At the GGA-PBE level, Li2NbSbO6 [R3] (R3 order with 100% unlike pairs) (remark: doubtful: it includes the strain energy of another functional's geometry) shows an energy relative to the R3 order with 46% unlike pairs of -45.02 meV/atom.